Relaxed structures from a DFT study of Sc on W's site at the 1/2⟨111⟩ 71° mixed dislocation in W (Im-3m)

They can include metastable forms and reference structures, such as a clean host or a free molecule. Learned potentials proposed many of the starting structures, and made any amorphous part.

The defect in the dipole's cell (ScW608), relaxed in PBEsol with the first 411 atoms held:
609
Lattice="37.532 0 -0.4553 1.2473 31.2353 0.4388 0 0 8.1959" pbc="T T T"
W 36.922 8.81 -0.157
W 25.342 1.913 -0.13
W 33.29 2.059 -0.055
W 29.279 4.149 -0.1
W 21.42 4.219 -0.142
W 37.208 4.397 -0.07
W 25.363 6.362 -0.116
W 33.159 6.452 -0.11
W 17.566 6.561 -0.118
W 29.231 8.595 -0.12
W 21.526 8.669 -0.101
W 17.797 11.057 -0.054
W 37.399 0.061 0.01
W 13.908 8.953 -0.039
W 6.756 9.249 0.12
W 10.371 11.446 0.058
W 6.653 13.708 0.131
W 2.994 11.273 0.212
W 22.564 31.059 0.244
W 3.523 6.744 0.343
W 30.574 30.956 0.372
W 3.838 2.419 0.469
W 34.691 28.949 0.456
W 7.911 0.322 0.568
W 7.907 4.784 0.565
W 15.943 0.062 0.672
W 20.04 2.066 0.737
W 11.978 2.424 0.666
W 35.546 11.012 0.735
W 27.98 1.911 0.811
W 24.043 4.155 0.781
W 31.907 4.207 0.823
W 16.131 4.413 0.751
W 27.957 6.356 0.797
W 20.171 6.474 0.792
W 35.771 6.537 0.798
W 12.288 6.76 0.789
W 24.091 8.611 0.802
W 31.803 8.641 0.783
W 16.423 8.842 0.838
W 20.313 10.959 0.836
W 35.968 2.169 0.872
W 12.826 11.303 0.92
W 16.62 13.393 0.892
W 16.709 17.959 0.935
W 9.076 9.259 1.008
W 9.16 13.718 0.997
W 12.926 15.843 0.955
W 9.161 18.182 1.005
W 5.337 20.39 1.029
W 12.977 20.359 0.983
W 1.452 22.523 1.033
W 16.852 22.491 0.982
W 9.16 22.655 1.008
W 13.052 24.835 1.013
W 5.264 24.85 1.003
W 1.271 26.945 0.972
W 17.036 26.93 1.043
W 9.16 27.111 1.008
W 5.193 29.272 0.968
W 13.122 29.267 1.047
W 5.451 11.428 1.072
W 1.678 13.475 1.123
W 5.385 15.907 1.051
W 1.591 18.018 1.079
W 21.138 28.942 1.104
W 1.912 8.925 1.174
W 25.244 30.956 1.188
W 2.36 4.516 1.311
W 6.277 6.861 1.318
W 33.258 31.059 1.315
W 2.561 0.18 1.399
W 6.558 2.53 1.437
W 37.383 29.07 1.386
W 10.575 0.283 1.526
W 14.682 2.297 1.61
W 10.719 4.663 1.593
W 22.698 1.971 1.667
W 30.627 1.967 1.747
W 26.66 4.128 1.707
W 18.784 4.309 1.671
W 34.549 4.293 1.742
W 22.768 6.404 1.702
W 30.556 6.389 1.712
W 14.949 6.658 1.708
W 26.66 8.584 1.707
W 18.968 8.748 1.732
W 34.368 8.715 1.682
W 11.452 9.096 1.848
W 15.3 11.17 1.795
W 15.421 15.735 1.838
W 7.911 11.514 1.931
W 11.654 13.638 1.864
W 7.902 15.95 1.929
W 11.69 18.141 1.892
W 15.507 20.279 1.878
W 7.886 20.421 1.924
W 4.017 22.598 1.932
W 11.729 22.629 1.912
W 15.649 24.765 1.923
W 7.863 24.883 1.917
W 3.912 27.032 1.891
W 11.777 27.084 1.933
W 7.839 29.327 1.903
W 4.376 9.074 2.019
W 4.16 13.613 1.998
W 4.102 18.114 1.963
W 15.78 29.173 1.978
W 19.877 31.177 2.043
W 0.517 11.131 2.072
W 27.909 30.916 2.146
W 0.861 6.637 2.158
W 35.952 31.177 2.249
W 5.245 0.282 2.342
W 1.129 2.289 2.257
W 5.096 4.655 2.27
W 9.261 2.533 2.429
W 13.256 0.18 2.469
W 17.369 2.176 2.541
W 9.531 6.867 2.54
W 25.342 1.913 2.602
W 29.279 4.149 2.632
W 21.42 4.219 2.59
W 13.451 4.529 2.555
W 25.363 6.362 2.616
W 33.159 6.452 2.622
W 17.566 6.561 2.614
W 29.231 8.595 2.612
W 21.526 8.669 2.631
W 36.922 8.81 2.575
W 37.399 0.061 2.742
W 33.29 2.059 2.677
W 37.208 4.397 2.662
W 13.908 8.953 2.693
W 17.797 11.057 2.678
W 14.137 13.515 2.74
W 10.371 11.446 2.79
W 10.42 15.925 2.807
W 14.206 18.062 2.78
W 6.628 18.173 2.849
W 10.435 20.409 2.82
W 6.588 22.644 2.835
W 14.294 22.57 2.815
W 2.66 24.786 2.824
W 10.456 24.877 2.831
W 6.541 27.09 2.815
W 2.529 29.18 2.769
W 10.478 29.326 2.844
W 6.756 9.249 2.852
W 2.994 11.273 2.944
W 6.653 13.708 2.863
W 2.88 15.809 2.904
W 2.798 20.323 2.869
W 14.401 27.02 2.856
W 18.451 29.062 2.905
W 22.564 31.059 2.976
W 3.523 6.744 3.075
W 30.574 30.956 3.104
W 3.838 2.419 3.201
W 34.69 28.949 3.188
W 7.911 0.322 3.3
W 7.907 4.784 3.297
W 15.943 0.062 3.404
W 11.978 2.424 3.398
W 27.98 1.911 3.543
W 20.04 2.066 3.469
W 24.043 4.155 3.513
W 16.131 4.413 3.483
W 27.957 6.356 3.529
W 20.171 6.474 3.524
W 35.771 6.537 3.53
W 12.288 6.76 3.521
W 24.091 8.611 3.534
W 31.803 8.641 3.515
W 35.546 11.012 3.467
W 35.968 2.169 3.604
W 31.907 4.207 3.555
W 16.423 8.842 3.57
W 20.313 10.959 3.568
W 16.62 13.393 3.624
W 9.076 9.259 3.741
W 12.826 11.303 3.652
W 9.16 13.718 3.729
W 12.926 15.843 3.687
W 16.709 17.959 3.667
W 9.161 18.182 3.737
W 12.977 20.359 3.715
W 16.852 22.491 3.714
W 9.16 22.655 3.74
W 13.052 24.835 3.745
W 5.264 24.85 3.735
W 1.271 26.945 3.704
W 9.16 27.111 3.74
W 5.193 29.272 3.7
W 5.451 11.428 3.804
W 5.385 15.907 3.783
W 1.591 18.018 3.811
W 5.337 20.39 3.761
W 1.452 22.523 3.765
W 17.036 26.93 3.775
W 21.138 28.942 3.835
W 13.122 29.267 3.779
W 1.912 8.925 3.906
W 1.678 13.475 3.855
W 25.244 30.956 3.92
W 2.36 4.516 4.043
W 6.277 6.861 4.05
W 33.258 31.059 4.047
W 2.561 0.18 4.131
W 37.383 29.07 4.118
W 6.558 2.53 4.169
W 10.576 0.283 4.258
W 14.682 2.297 4.342
W 10.719 4.663 4.325
W 22.698 1.971 4.399
W 26.66 4.128 4.439
W 18.784 4.309 4.403
W 22.768 6.404 4.434
W 30.556 6.389 4.444
W 14.949 6.658 4.44
W 26.66 8.584 4.439
W 34.368 8.715 4.414
W 30.627 1.967 4.479
W 34.549 4.293 4.474
W 18.968 8.748 4.464
W 15.3 11.17 4.526
W 11.452 9.096 4.58
W 11.655 13.638 4.596
W 15.421 15.735 4.57
W 11.69 18.141 4.624
W 15.507 20.279 4.61
W 11.729 22.629 4.644
W 7.863 24.883 4.649
W 3.912 27.032 4.623
W 7.839 29.327 4.635
W 7.911 11.514 4.663
W 4.16 13.613 4.73
W 7.902 15.95 4.661
W 4.102 18.114 4.695
W 7.886 20.421 4.656
W 4.017 22.598 4.664
W 15.649 24.765 4.655
W 11.777 27.084 4.665
W 15.78 29.173 4.71
W 4.376 9.074 4.751
W 0.517 11.131 4.804
W 19.877 31.177 4.775
W 0.861 6.637 4.89
W 27.908 30.916 4.878
W 1.129 2.289 4.989
W 5.096 4.655 5.002
W 35.952 31.177 4.981
W 5.245 0.282 5.074
W 13.256 0.18 5.201
W 9.261 2.533 5.161
W 25.342 1.913 5.334
W 17.369 2.176 5.273
W 21.42 4.219 5.322
W 13.451 4.529 5.287
W 25.363 6.362 5.348
W 17.566 6.561 5.346
W 9.53 6.866 5.272
W 29.231 8.595 5.344
W 36.922 8.81 5.307
W 33.29 2.059 5.409
W 29.279 4.149 5.364
W 37.207 4.397 5.394
W 33.159 6.452 5.354
W 21.526 8.669 5.363
W 13.908 8.953 5.425
W 17.797 11.057 5.41
W 37.399 0.061 5.474
W 10.371 11.446 5.522
W 14.137 13.515 5.472
W 10.42 15.925 5.539
W 14.206 18.062 5.511
W 14.294 22.57 5.547
W 6.541 27.09 5.547
W 2.529 29.18 5.501
W 6.756 9.249 5.584
W 6.653 13.708 5.595
W 2.88 15.809 5.636
W 6.628 18.173 5.581
W 2.798 20.323 5.601
W 10.435 20.409 5.552
W 6.588 22.644 5.567
W 2.66 24.786 5.556
W 10.456 24.877 5.563
W 14.401 27.02 5.588
W 18.451 29.062 5.637
W 10.478 29.326 5.576
W 2.994 11.273 5.676
W 22.564 31.059 5.708
W 3.523 6.744 5.807
W 30.574 30.956 5.836
W 3.838 2.419 5.933
W 34.69 28.949 5.92
W 7.911 0.322 6.032
W 7.907 4.784 6.029
W 15.943 0.062 6.136
W 11.978 2.424 6.13
W 20.04 2.066 6.201
W 24.043 4.155 6.245
W 16.131 4.413 6.215
W 31.803 8.641 6.246
W 35.546 11.012 6.199
W 27.98 1.911 6.275
W 35.968 2.169 6.336
W 31.907 4.207 6.287
W 27.957 6.356 6.261
W 20.171 6.474 6.256
W 35.771 6.537 6.262
W 12.288 6.76 6.253
W 24.091 8.611 6.266
W 16.423 8.842 6.302
W 20.313 10.959 6.3
W 12.826 11.303 6.384
W 16.62 13.393 6.356
W 12.926 15.843 6.419
W 16.709 17.959 6.399
W 12.977 20.359 6.447
W 16.852 22.491 6.446
W 1.271 26.945 6.436
W 5.193 29.272 6.432
W 9.076 9.26 6.472
W 5.451 11.428 6.536
W 9.16 13.718 6.46
W 5.385 15.907 6.515
W 1.591 18.018 6.543
W 9.161 18.182 6.469
W 5.337 20.39 6.493
W 1.452 22.523 6.497
W 9.16 22.655 6.472
W 13.052 24.835 6.477
W 5.264 24.85 6.467
W 17.036 26.93 6.507
W 9.16 27.111 6.472
W 13.122 29.267 6.511
W 1.912 8.925 6.638
W 1.678 13.475 6.587
W 21.138 28.942 6.567
W 25.244 30.956 6.652
W 2.36 4.516 6.775
W 6.277 6.861 6.782
W 33.258 31.059 6.779
W 2.561 0.18 6.863
W 6.558 2.53 6.901
W 37.383 29.07 6.85
W 10.575 0.283 6.99
W 22.698 1.971 7.132
W 14.682 2.297 7.074
W 18.784 4.309 7.135
W 10.719 4.663 7.057
W 34.368 8.715 7.146
W 30.627 1.967 7.211
W 26.66 4.128 7.171
W 34.549 4.293 7.206
W 22.768 6.404 7.166
W 30.556 6.389 7.176
W 14.949 6.658 7.172
W 26.66 8.584 7.171
W 18.968 8.748 7.196
W 11.452 9.096 7.312
W 15.3 11.17 7.259
W 11.654 13.638 7.328
W 15.421 15.735 7.302
W 15.507 20.279 7.342
W 7.911 11.514 7.395
W 7.902 15.95 7.393
W 4.102 18.114 7.427
W 11.69 18.141 7.356
W 7.886 20.421 7.388
W 4.017 22.598 7.396
W 11.729 22.629 7.376
W 15.649 24.765 7.387
W 7.863 24.883 7.381
W 3.912 27.032 7.355
W 11.777 27.084 7.397
W 15.78 29.173 7.442
W 7.839 29.327 7.367
W 4.376 9.074 7.483
W 0.517 11.131 7.536
W 4.16 13.613 7.462
W 19.877 31.177 7.507
W 0.861 6.637 7.622
W 27.909 30.916 7.61
W 1.129 2.289 7.721
W 5.096 4.655 7.734
W 35.952 31.177 7.713
W 5.245 0.282 7.806
W 13.256 0.18 7.933
W 9.261 2.532 7.893
W 17.369 2.176 8.005
W 13.451 4.529 8.019
W 9.531 6.866 8.004
W 14.137 13.515 8.204
W 14.206 18.062 8.244
W 2.529 29.18 8.234
W 10.42 15.925 8.271
W 6.628 18.173 8.313
W 2.798 20.323 8.333
W 10.435 20.409 8.284
W 6.588 22.644 8.299
W 14.294 22.57 8.279
W 2.66 24.786 8.288
W 10.456 24.877 8.295
W 14.401 27.02 8.32
W 6.541 27.09 8.279
W 10.478 29.326 8.308
W 2.88 15.809 8.368
W 18.451 29.062 8.369
W 33.023 10.914 -0.154
W 36.726 13.341 -0.214
W 25.385 10.829 -0.106
W 29.192 13.064 -0.135
W 21.613 13.176 -0.065
W 26.288 24.382 0.163
W 22.368 26.71 0.159
W 26.558 28.708 0.285
W 30.726 26.587 0.445
W 35.302 20.107 0.642
W 34.959 24.601 0.556
W 31.718 13.125 0.749
W 35.432 15.554 0.689
W 31.661 17.624 0.715
W 31.44 22.165 0.691
W 27.934 10.817 0.79
W 24.13 13.098 0.823
W 27.919 15.281 0.785
Sc 27.91 19.729 0.783
W 20.4 15.504 0.876
W 24.166 17.599 0.851
W 20.522 20.069 0.919
W 24.373 22.143 0.868
W 20.871 24.58 1.006
W 25.1 26.58 1.12
W 29.262 28.71 1.278
W 29.545 24.387 1.407
W 33.461 26.722 1.403
W 37.807 20.226 1.522
W 33.906 22.312 1.537
W 37.581 24.701 1.46
W 34.23 13.22 1.634
W 37.92 15.684 1.569
W 34.14 17.763 1.589
W 30.393 19.809 1.648
W 30.483 10.847 1.685
W 22.842 10.878 1.73
W 26.659 13.056 1.709
W 30.437 15.325 1.668
W 26.651 17.495 1.73
W 26.746 22.015 1.715
W 19.111 13.279 1.779
W 22.895 15.396 1.759
W 19.2 17.846 1.822
W 22.992 19.936 1.802
W 19.398 22.396 1.876
W 23.533 24.478 1.923
W 19.689 26.826 1.963
W 23.84 28.816 2.048
W 27.912 26.46 2.149
W 31.983 28.821 2.246
W 36.145 26.841 2.329
W 36.43 22.428 2.415
W 32.297 24.495 2.371
W 36.726 13.341 2.518
W 32.94 15.428 2.541
W 36.628 17.896 2.471
W 32.82 19.964 2.496
W 25.385 10.828 2.625
W 33.022 10.916 2.577
W 29.193 13.063 2.597
W 25.404 15.316 2.636
W 29.164 17.532 2.581
W 29.066 21.984 2.59
W 21.613 13.177 2.666
W 17.91 15.619 2.723
W 21.683 17.724 2.707
W 25.455 19.795 2.659
W 18.024 20.183 2.769
W 21.912 22.286 2.755
W 18.254 24.678 2.831
W 26.281 24.382 2.902
W 22.368 26.71 2.89
W 26.558 28.708 3.017
W 30.726 26.586 3.178
W 34.959 24.601 3.288
W 35.432 15.554 3.421
W 35.307 20.107 3.373
W 31.445 22.171 3.428
W 27.934 10.818 3.522
W 31.719 13.122 3.483
W 27.922 15.279 3.521
W 31.662 17.619 3.45
W 27.908 19.725 3.545
W 24.128 13.094 3.554
W 20.4 15.504 3.608
W 24.162 17.6 3.586
W 24.365 22.144 3.602
W 20.519 20.069 3.652
W 20.871 24.58 3.738
W 25.097 26.582 3.853
W 29.262 28.71 4.01
W 29.545 24.382 4.132
W 33.462 26.723 4.135
W 37.581 24.701 4.192
W 37.921 15.684 4.301
W 34.143 17.764 4.319
W 37.805 20.226 4.255
W 33.909 22.312 4.268
W 30.483 10.846 4.416
W 26.657 13.055 4.439
W 34.231 13.22 4.366
W 30.436 15.328 4.397
W 30.376 19.812 4.369
W 26.745 21.993 4.435
W 22.843 10.88 4.462
W 19.111 13.279 4.511
W 22.895 15.393 4.488
W 26.657 17.512 4.451
W 22.994 19.935 4.531
W 19.199 17.845 4.554
W 19.397 22.397 4.608
W 23.532 24.481 4.655
W 19.689 26.826 4.695
W 23.84 28.815 4.78
W 27.912 26.458 4.881
W 31.983 28.821 4.978
W 36.431 22.429 5.148
W 32.297 24.496 5.105
W 36.145 26.841 5.061
W 36.628 17.896 5.204
W 32.826 19.965 5.229
W 33.022 10.916 5.31
W 29.193 13.063 5.331
W 36.726 13.341 5.25
W 32.939 15.428 5.275
W 29.17 17.521 5.312
W 29.064 22.003 5.327
W 25.385 10.827 5.358
W 21.612 13.176 5.399
W 25.4 15.31 5.369
W 21.683 17.725 5.441
W 25.443 19.794 5.392
W 17.91 15.619 5.455
W 18.025 20.182 5.501
W 21.912 22.284 5.488
W 26.288 24.377 5.634
W 18.254 24.678 5.564
W 22.367 26.71 5.623
W 26.559 28.708 5.749
W 30.729 26.59 5.908
W 34.959 24.602 6.019
W 35.304 20.107 6.105
W 31.72 13.121 6.215
W 27.915 15.279 6.245
W 35.432 15.554 6.152
W 31.665 17.625 6.176
W 27.911 19.725 6.217
W 31.448 22.166 6.154
W 27.934 10.818 6.253
W 24.129 13.096 6.286
W 20.4 15.504 6.34
W 24.164 17.593 6.312
W 24.368 22.149 6.328
W 20.517 20.069 6.385
W 20.871 24.58 6.47
W 25.1 26.579 6.583
W 29.262 28.71 6.742
W 29.551 24.388 6.863
W 37.581 24.701 6.925
W 33.461 26.723 6.868
W 37.921 15.684 7.033
W 37.806 20.226 6.987
W 33.909 22.313 7.001
W 30.483 10.847 7.149
W 34.23 13.22 7.099
W 30.432 15.334 7.13
W 34.143 17.763 7.053
W 30.364 19.813 7.102
W 22.843 10.88 7.195
W 26.658 13.054 7.173
W 19.111 13.28 7.243
W 22.894 15.394 7.222
W 26.663 17.522 7.182
W 26.744 21.975 7.172
W 19.2 17.846 7.287
W 23.001 19.935 7.264
W 19.398 22.396 7.341
W 23.532 24.48 7.388
W 19.689 26.826 7.427
W 23.841 28.816 7.512
W 27.913 26.46 7.614
W 31.983 28.821 7.71
W 32.297 24.494 7.837
W 36.145 26.841 7.793
W 36.627 17.897 7.936
W 36.43 22.428 7.88
W 32.939 15.43 8.005
W 29.177 17.504 8.034
W 32.828 19.966 7.957
W 29.063 22.025 8.047
W 25.399 15.307 8.098
W 25.426 19.792 8.113
W 17.91 15.619 8.187
W 21.686 17.724 8.171
W 18.022 20.183 8.233
W 21.915 22.284 8.219
W 18.255 24.678 8.295
